Task: estimate the PBE0-D3(BJ)//ωB97X-D3(BJ) result for the gas-phase reaction Si(CH3)3(OCH3) + Si(OH)(OSiH3)3 → Si(OH)(CH3)3 + Si(OCH3)(OSiH3)3 (second reactant: a molecular model of a lone silanol; surface modeled: silica) (remark: not checked against measurements).
Answer: enthalpy of reaction at 298 K -1.1 kJ mol⁻¹

Task: estimate the ωB97M-V//PBE0-D3(BJ) in PySCF result for the gas-phase reaction AlMeCl2 + HF → AlMeFCl + HCl.
Answer: reaction enthalpy at 298 K -25.3 kJ mol⁻¹

Q: What does r²SCAN-D4//PBE0-D3(BJ) give for the gas-phase reaction SiMe2Cl2 + NH3 → SiMe2Cl(NH2) + HCl?
A: The reaction enthalpy at 298 K is 38.6 kJ mol⁻¹.

Q: What does r²SCAN-D4//PBE0-D3(BJ) give for the gas-phase reaction TaCl4(OiPr) → TaHCl4 + Me2CO (remark: not checked against measurements)?
A: The reaction enthalpy at 298 K is 210.1 kJ mol⁻¹.

Task: estimate the RPBE//PBE0-D3(BJ) result for the gas-phase reaction Al(CH3CH(CH2)CH3)2(hfac) → Al(CH3CH(CH2)CH3)2 + hfac (hfac: hexafluoroacetylacetonate) (remark: not checked against measurements).
Answer: reaction enthalpy at 298 K 491.7 kJ mol⁻¹

Task: estimate the PBE0-D3(BJ) result for the gas-phase reaction Se(NEtMe)2 → Se(NHMe)(NEtMe) + C2H4 (remark: not checked against measurements).
Answer: reaction enthalpy at 298 K 93.8 kJ mol⁻¹ and ΔrS(298 K, 1 bar) 168 J/(mol K)

Q: What does r²SCAN-D4//PBE0-D3(BJ) give for the gas-phase reaction SnCl4 + H2S → SnCl3(SH) + HCl (remark: not checked against measurements)?
A: The reaction enthalpy at 298 K is 17.4 kJ mol⁻¹.

Task: estimate the ωB97M(2)//PBE0-D3(BJ) result for the gas-phase reaction Ag(NEt2) → Ag(NHEt) + C2H4 (remark: not checked against measurements).
Answer: reaction enthalpy at 298 K 86.7 kJ mol⁻¹